Compound & Space group & System & observed & Theory & Remark & Result \\
\hline
InGaSe₂ & No. 186 & 2D form, thickness 1 layer & - & HSE06@PBE & - & calculated smallest direct gap 2.429 eV \\
W₂MoSi₆ & No. 21 & - & - & PBEsol & without LO-TO splitting & highest zone-center phonon 423 cm⁻¹ \\
tetragonal HfO₂(100) slab & - & 7.1 Å thick film & bulk HfO2 (phase not stated): band gap 5.5 eV (approximate) & HSE06@PBE & - & calculated band gap 5.48 eV \\
Ni₃Sn₂Sb₂(001) slab & No. 12 & 10.4 Å thick film & - & PBE & - & work function 4.39 eV \\
HfTi2N3 & C2/c & - & - & PBE & doubtful: it includes the strain energy of another functional's geometry & formation energy -1.83 eV per atom \\
MgZn₄S₅ & No. 160 & phosphorus dopant on a sulfur site (P_S) (site 2 of 5), 6.67% P-doped & - & PBEsol & - & net spin moment of the cell 1 μB; largest spin moment on one atom 0.272 μB \\
scheelite SrWO₄(001) slab & No. 88 & 8.9 Å thick film & - & HSE06@PBE & - & calculated smallest direct gap 6.244 eV \\
GaAlAs2 & Pmn21 & - & - & PBE & - & volume 23.8 Å³ per atom \\
HfNi₄As₂ & - & (001)-cut slab, ≈8-Å-thick layer with the outermost Ni substituted by Co, indices in the ordered crystal's lattice basis & - & PBE & - & mean distance to the nearest neighbour 2.407 Å; height between the outermost atoms 6.188 Å; distance from a replaced site to the nearest atom of the rest of the film 2.331 Å \\
BeZnSe₂ & No. 156 & neutral beryllium-on-zinc antisite defect (Be_Zn), 36 atoms per supercell, pure elements as reference & - & PET-OMat-S (machine-learned potential) & - & formation energy -0.28 eV \\
WMoN₂(101̄0) slab & No. 164 & 4.9 Å thick film & - & PBE & doubtful: it includes the strain energy of another functional's geometry & surface energy 1.75 J/m² \\
AlNbO₄ & No. 36 & - & - & r2SCAN+rVV10 & - & formation energy -2.90 eV per atom \\
WZ InP(101̄0) slab & - & 14.6 Å thick film & InP (F-43m): surface energy 0.86 J/m² ((110) face, fracture surface energy) & MACE-MPA-0+D3(BJ) (machine-learned potential) & - & surface energy 0.72 J/m² \\
BaPbTiSnO₆ & No. 6 & - & - & HSE06 & - & calculated band gap 3.53 eV \\
Ge₃Si₃N₈ & No. 174 & neutral silicon monovacancy (V_Si), 28 atoms per supercell, pure elements as reference & - & PBE & - & formation energy 11.12 eV \\
ZrMoN₂ & No. 187 & - & - & PBEsol & - & lattice constant a 2.940 Å; lattice constant c 5.827 Å; density 8.193 g/cm³; mean distance to the nearest neighbour 2.192 Å; shortest distance between two atoms 2.145 Å \\
NbW₃S₈ & No. 25 & neutral tungsten monovacancy (V_W) (site 2 of 3), 24 atoms per supercell, pure elements as reference & - & PBE+D3(BJ) & - & formation energy 6.42 eV \\
SnSiO4 & Cmmm & neutral O vacancy (3-fold site), 24-atom cell, from the pure elements & - & PBE+D3 & doubtful: it includes the strain energy of another functional's geometry & formation energy 3.34 eV \\
WMo₂ & No. 69 & - & - & WC & - & density of states within about 0.2 eV of the Fermi level 0.570 states/eV per atom; mean Fermi velocity 7.419 10⁵ m/s \\
Mn₂CoO₃ & No. 71 & - & - & PBE & - & magnetic moment 1.91 μB per atom \\
ZrO2 & P42/nmc & Ta substituting for Zr, 1 in 8 & - & PBE & doubtful: it includes the strain energy of another functional's geometry & substitution energy 3.36 eV \\
NiB & No. 63 & copper dopant on a nickel site (Cu_Ni), sublattice concentration 1/12 & - & MACE-MPA-0 (machine-learned potential) & - & substitution energy 1.16 eV \\
Al2PAs & R3m & (11-20) surface, 9.9 Å film & - & PBE+D3(BJ) & - & ionization energy 5.48 eV \\
Hf₄S₅ClSe₂ & No. 156 & pair in the far arrangement & - & LDA & - & largest spin moment on one atom 0.001 μB \\
breithauptite (NiSb) & No. 194 & (112̄0) face, 5.9 Å thick film & - & PBEsol & - & work function 4.62 eV \\
InGaAl₂N₄(112̄0) slab & No. 156 & 4.9 Å thick film & - & SevenNet-l3i5 (machine-learned potential) & - & surface energy 1.59 J/m² \\
InGa₂Al₃N₆ & No. 156 & zinc dopant on an aluminum site (Zn_Al) (site 1 of 3), sublattice concentration 1/9 & - & SevenNet-0+D3(BJ) (machine-learned potential) & - & substitution energy 3.63 eV \\
Y2GeSiO7 & Cm & neutral Y vacancy, 33-atom cell & - & PBEsol & - & largest spin moment on one atom 0.420 μB \\
Ta4AlC3 & P63/mmc & Hg substituting for Al, 25% Hg & - & r2SCAN & - & density of states within about 0.4 eV of the Fermi level 0.279 states/eV per atom \\
Al₂NP(112̄0) slab & No. 156 & 7.0 Å thick film & - & BLYP & - & electron affinity 3.45 eV \\
RuB2-type OsB₂(100) slab & - & 5.7 Å thick film & - & PBEsol & - & density of states within about 0.2 eV of the Fermi level 0.340 states/eV per atom \\
FeCoNi & P2/m & (001) surface, 18.4 Å film & - & PBE & - & surface energy 2.04 J/m² \\